DFT results

Compound	Symmetry	Theory	Cell parameter a [Å]	b lattice parameter [Å]	c [Å]	Density [g cm⁻³]	Mean nearest-neighbor separation [Å]	Lattice parameter β (conventional cell) [degrees]
HgCdCl4	No. 12	PBE+D3(BJ)	11.85	3.895	6.761	4.930	2.666	100.9